| Crystal | Case | Functional | Remark | Net Bader charge on the adsorbate [e] | Work function change on adsorption [eV] |
|---|---|---|---|---|---|
| dicobalt hexacarbonyl tert-butylacetylene adsorbed on bare Rh(111) | coverage 1.01 per nm², intact | r2SCAN+rVV10 | partly dissociated, with a bond stretched by over 18%; at best metastable, as a reacted form is lower in r2SCAN+rVV10 | -0.75 | 0.15 |